Simulation summary

According to LAK ΔSCF on r2SCAN geometries, an O atom (neighbours Zn at 1.91 Å (which has 4 O), Zn at 1.95 Å (4 O), Zn at 1.96 Å (5 O), Zn at 2.34 Å (5 O)) in amorphous multicomponent oxide with In, Ga and Zn cations in a mole ratio of 5:1:6 (undefected host, quenched structure no. 1) (remark: not checked against measurements; a learned potential made the glass) has an O 1s core-level binding energy shift relative to the O average in the defect-free film of -0.49 eV. According to r2SCAN on r2SCAN+rVV10 geometries, a Ru atom (bonded to 8 C) of intact adsorbed RuCpEt(CO)2 on amorphous Al₂O₃ with 7.2 OH groups/nm² (adsorption density 0.90 nm⁻²) (remark: one small patch, and a learned potential made the glass; the surface is metastable, as it has a lower form) has a Bader effective charge of ruthenium in the ground state of 0.77 e, a final-state partial charge on Ru from Bader analysis, including the charge of the core hole of 0.42 e and an adsorbate's uptake of Bader electrons in response to core ionisation (overstates the charge transfer) of 0.07. According to r2SCAN on HSE06 geometries, a germanium self-interstitial (Geᵢ) in diamond-cubic Ge (Fd3̄m) (at the measured lattice, charge +1, spin 1/2, about Cs symmetry, nucleus: Ge with 5 Ge at 2.41 to 2.82 Å, 5.13 Å from the atom with the most spin) (remark: this charge is never the stable one; the isotropic part lacks core polarization) has an isotropic ⁷³Ge hyperfine constant of -18.5 MHz and a ⁷³Ge axial hyperfine parameter b (defined by A∥ = a + 2b) of -1.89 MHz. At the transition-state theory on HSE06-D3(BJ)//r2SCAN+rVV10 level, the reaction OH* + CF3C2H4SH → C3H4F3S* + H2O on amorphous SiO2 with 4.1 OH per nm² (1.45 nm² cell, gas at 10 Pa) (remark: r2SCAN+rVV10 missed its lab check on sticking probabilities; an unconfirmed saddle; one patch of a glass that a learned potential made; the slab has a lower form; with estimated vibrations) shows an Arrhenius activation energy referenced to the adsorbed state at 250 °C of 1.40 eV, a log10 of the rate constant from the adsorbed state in s⁻¹ at 250 °C of -1.5, a log kb (base 10, backward reaction, s⁻¹) at 250 °C of 9.3 and a log10 of the reactive sticking coefficient at 250 °C of -12.6. According to r2SCAN+rVV10, one Mn atom on a free-standing octahedral (1T) PtSe₂ monolayer missing one Se atom from the upper face and a nearest Se atom from the lower face (remark: not checked against measurements; leaving the opening costs more) has a barrier to cross the sheet from its landing position of 0.78 eV. At the r2SCAN + defect scattering theory level, osmium on the aluminum site (Os_Al) in Os₂Al₃ (I4/mmm) (Al 2a site) (remark: not checked against measurements) shows an average residual resistivity per at.% over crystal directions, dilute limit of 57.5 μΩ cm per at.%, a dρ_0,a/dc (c → 0) of 32.9 μΩ cm per at.% and a Δρ0,c per at.% in the dilute limit of 107 μΩ cm per at.%. At the harmonic transition-state theory on rev-vdW-DF2 level, the step in which adsorbed NH₃ and adsorbed Cl react to give adsorbed NH₂ and adsorbed HCl on Al/Co-terminated CoAl(110) (remark: this method missed its lab check on barriers) shows a lg(kf/s⁻¹) at 200 °C, site-normalised, unit coverages of -4.4, a lg(kf/s⁻¹) at 300 °C, site-normalised, unit coverages of -1.4, a lg(kf/s⁻¹) at 400 °C, site-normalised, unit coverages of 0.7 and a log10 of the reverse rate coefficient in s⁻¹ per surface site at 300 °C, for unit coverages of the reacting species of 10.6. At the HSE06 (partly with r2SCAN force constants) + T-matrix and Boltzmann transport level, zinc-site titanium (Ti_Zn) in wurtzite ZnO (P6₃mc) (charge state +2, free-carrier scattering neglected, defect concentration 1 × 10²⁰ cm⁻³) (remark: the same calculation in r2SCAN missed its lab check on dopants that give free carriers; the defect's scattering is probably a little low) shows an in-plane (⊥ c) lattice thermal conductivity at 300 K of 41.4 W/m·K and a κL ∥ c at 300 K of 41.2 W/m·K.